Calculations on a Si atom (bonded to 1 O at 1.64 Å and 3 Si at 2.34 to 2.43 Å; bonded to the added O; 0.7 Å into the Si from the interface) at a Si dangling bond (backed by three Si, a model of the Pb1 centre) with added OH (charge 0; 0.5 Å into the amorphous SiO2 from the interface) in a stack of SiO2/Si(001) stack with PBEsol ΔSCF on HSE06 geometries (remark: atoms' shifts narrowly missed their lab check; one small model of the interface; the frozen core made Si's shifts 12% too large in test molecules) yield a change in the same atom's Si 2p binding energy on introducing the defect of 0.58 eV, a ΔE_B^initial(Si 2p) vs. the same atom without the defect of 0.48 eV and a final-state component of the Si 2p CLS vs. the same atom in the defect-free cell of 0.10 eV. Calculations on a Si atom (bonded to 4 C at 1.83 to 1.89 Å; 1.8 Å from the defect's centre; 1.4 Å into the 4H-SiC from the interface at the C face (000-1) of 4H-SiC) at a C dangling bond (backed by three Si) (charge 0; spin moment 1 μB; 1.0 Å into the 4H-SiC from the interface at the C face (000-1) of 4H-SiC) in a stack of SiO2 on the polar faces of 4H-SiC (model 3) with PBEsol ΔSCF on HSE06 geometries (remark: atoms' shifts narrowly missed their lab check; one small model of the interface; the mean of any spin-split line; the frozen core made Si's shifts 12% too large in test molecules) yield a change in the same atom's Si 2p binding energy on introducing the defect of -0.13 eV. With PBEsol ΔSCF on r2SCAN geometries, we obtain for Zn on Si's site next to interstitial H in diamond cubic Si (space group Fd-3m) (charge -1, atom: Si with 1 Zn at 2.31 Å and 3 Si at 2.33 to 2.34 Å, 2.3 Å from the defect) (remark: such values missed their lab check; one k-point can split like atoms by about 0.3 eV; the frozen core may make Si's shifts 10 to 20% too large) a change in silicon 2p binding energy from its perfect-crystal value of -0.88 eV. With HSE06 ΔSCF, we obtain for a Si atom (bonded to 3 O at 1.71 to 1.87 Å; 1.6 Å from the defect's centre; 2.1 Å into the amorphous SiO2 from the interface) at an O vacancy (charge -2; 3.1 Å into the amorphous SiO2 from the interface) in a stack of amorphous HfO2 film on amorphous SiO2 (remark: atoms' shifts narrowly missed their lab check; one small model of the interface; the frozen core made Si's shifts 12% too large in test molecules) a silicon 2p binding energy minus its average over the interior of the amorphous SiO2 lacking the defect of -2.93 eV. With HSE06 ΔSCF, we obtain for a Si atom (bonded to 3 O at 1.63 to 1.65 Å and 1 Si at 2.47 Å; 1.4 Å from the defect's centre; 2.2 Å into the amorphous SiO2 from the Si/SiO2 interface at the channel's lower face) at an O vacancy (charge 0; 0.9 Å into the amorphous SiO2 from the Si/SiO2 interface at the channel's lower face) in a stack of HfO2/SiO2 on Si(001) (remark: atoms' shifts narrowly missed their lab check; one small model of the interface; the frozen core made Si's shifts 12% too large in test molecules) a change in the same atom's Si 2p binding energy on introducing the defect of -0.88 eV. With r2SCAN ΔSCF, we obtain for the (Si_{C}–N_{i}) defect complex in 4H-carborundum (4H polytype, charge +1, on the C site with 4 Si at 1.88 to 1.90 Å, atom: Si with 1 N at 1.68 Å, 1 C at 2.08 Å and 3 Si at 2.11 to 2.29 Å, part of the defect) (remark: such values missed their lab check; the frozen core may make Si's shifts 10 to 20% too large) a Si 2p XPS chemical shift vs. the mean of all silicon sites in the defect-free crystal of -0.53 eV, an initial-state contribution to the Si 2p core-level shift relative to the average over Si sites in the perfect crystal of -0.27 eV and a core-hole screening component of the Si 2p XPS chemical shift with respect to the mean over silicon sites in the defect-free crystal of -0.26 eV.